{"compound": "Cu2SiS3", "space_group": "Imm2", "method": "r²SCAN", "cell volume per atom [A^3/atom]": 17.4}
{"compound": "Cs4HgGa12Sb6P4", "space_group": "I-43m", "method": "r²SCAN", "magnetic moment per atom [μB/atom]": 0.00}
{"compound": "SrMg5", "space_group": "P6/mmm", "method": "r²SCAN", "principal plasma energy ratio ħω_p,mid/ħω_p,max": 0.90, "solar absorptance of a flat surface [%]": 24, "luminous transmittance in daylight (10 nm film) [%]": 28, "plasmonic FOM (−Re ε/Im ε) at 350 nm": 2.33, "reflectivity at 350 nm [%]": 77, "ΔR between polarizations at 350 nm [points]": 3}
{"compound": "In4S3", "space_group": "Pnnm", "system": "carriers: holes", "method": "HSE06 with spin-orbit coupling where it matters, at 300 K", "HSE06 hole DOS mass [mₑ]": 0.55}
{"compound": "Sn2SbS2I3", "space_group": "Cmc2_1", "method": "HSE06+D3", "computed minimum direct band gap [eV]": 1.26, "mass density [g cm⁻³]": 5.59, "formation energy with respect to competing phases [meV atom⁻¹]": 56, "experiment": "Sn2SbS2I3 (orthorhombic, Cmcm): band gap = 1.65 eV, density = 5.44 g/cm³ (calculated from X-ray cell)"}
{"compound": "Cr3Te2Se2", "space_group": "P-3m1", "method": "r2SCAN+rVV10", "remark": "the magnetic order is undecided", "highest magnetic moment on any atom [μ_B]": 3.58, "magnetization [T]": 0.74, "modulus of the electron spin polarization P(E_F) [%]": 100, "lowest energy among non-FM spin configurations, referenced to FM [meV per magnetic atom]": 2}
{"compound": "tungsten ruthenium boride WRuB4", "space_group": "P-6m2", "method": "G0W0 from r2SCAN", "G0W0 electron lifetime at 2 eV [fs]": 6.6, "electron inelastic mean free path λ at 2 eV in the G0W0 approximation [nm]": 3.3, "electron inelastic mean free path λ at 5 eV in the G0W0 approximation [nm]": 1.2, "G0W0 quasiparticle lifetime of holes 2 eV below the Fermi level [fs]": 7.3, "G0W0 hole inelastic mean free path at 2 eV [nm]": 2.5}
{"compound": "barium neodymium phosphide Ba2Nd7P6", "space_group": "R-3m", "method": "PBEsol", "cell volume per atom [A^3/atom]": 29.5}
{"compound": "LiAl3GeSb2", "space_group": "P3m1", "system": "carriers: holes", "method": "PBEsol, with HSE06's band energies", "hole mobility along the highest-mobility axis (full matrix elements) [cm2/V·s]": 750, "ab-plane hole mobility μ_h for tetragonal, trigonal or hexagonal symmetry [cm2/V·s]": 750, "μ_p ∥ c (uniaxial crystal) [cm2/V·s]": 360, "weighted mobility of holes [cm2/V·s]": 140, "momentum relaxation time τ_m for holes [fs]": 120, "abs(S) at n_h = 10¹⁸ cm⁻³ (same model) [μV K⁻¹]": 340}
{"compound": "Te2Se4", "space_group": "P-1", "system": "(01-1) facet", "method": "r2SCAN+rVV10", "specific surface energy [J m⁻²]": 0.23}
{"compound": "potassium thallium phosphide K2TlP7", "space_group": "Cc", "method": "DD-r2SCANH with spin-orbit coupling", "computed band gap E_g [eV]": 2.47}
{"compound": "HgZnTe2", "space_group": "I-42d", "method": "HSE06", "cell volume per atom [A^3/atom]": 31.9}
{"compound": "silver selenide AgSe", "space_group": "Pa-3", "system": "carriers: holes", "method": "PBEsol, with HSE06's band energies", "hole mobility along the highest-mobility axis (full matrix elements) [cm2/V·s]": 3, "hole weighted mobility μ_w (mobility × DOS mass^(3/2)) [cm2/V·s]": 85, "momentum relaxation time τ_m for holes [fs]": 3, "abs(S) at n_h = 10¹⁸ cm⁻³ (same model) [μV K⁻¹]": 710, "acoustic-phonon contribution to the hole resistivity, to the nearest 5% [%]": 25, "m*_DOS,h (HSE06 bands) [mₑ]": 10.14}
{"compound": "NiCr2O7", "space_group": "P-1", "method": "r2SCAN+U", "modulus of rigidity (G) [GPa]": 20, "Young's modulus [GPa]": 40}
{"compound": "ordered Sn0.5Si0.5Se2", "space_group": "I-42m", "method": "r²SCAN", "electronic dielectric permittivity ε_el (r2SCAN meta-GGA)": 6.63}
{"compound": "molybdenum oxide MoO3", "space_group": "Ama2", "system": "(010) facet", "method": "r²SCAN", "specific surface energy [J m⁻²]": 0.01}
{"compound": "ScBr3", "space_group": "R-3c", "method": "r2SCAN+rVV10", "magnetic moment per atom [μB/atom]": 0.00}
{"compound": "hafnium oxide Hf6O", "space_group": "R-3", "method": "the Boltzmann equation for a metal (r2SCAN, scaled by Ziman's formula, with PBEsol's spin-orbit correction)", "electrical resistivity due to phonon scattering at 77 K in the Ziman approximation, using r2SCAN with any correction for spin-orbit interaction [micro-ohm cm]": 11.55}
{"compound": "AlSbO4", "space_group": "P2/c", "method": "r²SCAN", "LTC in the direction of easiest heat flow at 300 K from the phonon Boltzmann equation at the r2SCAN level [W/(m·K)]": 28.29, "r2SCAN-calculated κ_ph/CLTE at T = 300 K [MW/m]": 5.06}
{"compound": "Ba2Ga2GeP2N8", "space_group": "Pmn2_1", "method": "r2SCAN+rVV10", "bulk modulus B [GPa]": 147}
{"compound": "yttrium aluminum hydride YAlH6", "space_group": "R-3m", "method": "r2SCAN+rVV10", "formation energy [eV/atom]": -0.38}
{"compound": "YHF2", "space_group": "Fm-3m", "system": "(210) facet", "method": "r²SCAN", "remark": "perhaps lowered by a distortion", "specific surface energy [J m⁻²]": 1.00}
{"compound": "KSr3Hf2Nb2O12", "space_group": "P-4m2", "method": "r²SCAN", "magnetic moment per atom [μB/atom]": 0.00}
{"compound": "Sb2Te2S", "space_group": "R-3m", "method": "r2SCAN+rVV10", "formation energy [eV/atom]": -0.19}
{"compound": "bismuth tungsten selenide BiW3Se6", "space_group": "P-6m2", "method": "r²SCAN", "formation energy [eV/atom]": -0.48}
{"compound": "potassium lanthanum selenide KLaSe2", "space_group": "R-3m", "method": "HSE06", "computed band gap E_g [eV]": 2.99}
{"compound": "barium gold phosphide Ba2AuP", "space_group": "Fm-3m", "system": "(111) facet", "method": "r2SCAN+rVV10", "valence band maximum below the vacuum level [eV]": 3.16}
{"compound": "Li2In2AlGe2As", "space_group": "Imm2", "method": "r2SCAN with the gap of HSE06, with independent particles", "k_film(365 nm)": 2.46, "n (film, λ = 365 nm)": 4.07}
{"compound": "K2GeO3", "space_group": "Cmc21", "method": "r2SCAN0", "computed band gap E_g [eV]": 6.06}
{"compound": "potassium gold aluminum telluride K2AuAl3Te6", "space_group": "C2/c", "system": "temperature: 300", "method": "r²SCAN", "c-axis phonon thermal conductivity κ_ph at T = 300 K (Boltzmann transport equation, r²SCAN meta-GGA) [W/(m·K)]": 0.25}
{"compound": "magnesium vanadium cobalt antimonide MgV2Co3Sb3", "space_group": "Imm2", "method": "r²SCAN", "modulus of rigidity (G) [GPa]": 78, "Young's modulus [GPa]": 198}
{"compound": "Cu2HgSiTe4", "space_group": "I-42m", "method": "HSE06+D3", "computed minimum direct band gap [eV]": 1.01, "mass density [g cm⁻³]": 6.73, "formation energy with respect to competing phases [meV atom⁻¹]": -16, "experiment": "density = 6.5416 g/cm³ (tetragonal, calculated from X-ray cell)"}